Computed values

Q: What does r2SCAN+rVV10 give for an ultrathin sheet of Ni1 Se1 (P-3m1) (2 ML)?
A: The workfunction is 4.87 eV.

Task: estimate the PET-OMat-S (machine-learned potential) result for Al1 C1 Cr1 Ta1 (P6_3mc).
Answer: single-crystal elastic constant C44 124.9 GPa, Poisson's ratio (Voigt–Reuss–Hill average) 0.226, longitudinal sound velocity vl (polycrystalline) 5.905 km/s, aggregate shear-wave velocity VS 3.514 km/s and Debye temperature ΘD from the average sound velocity 492.2 K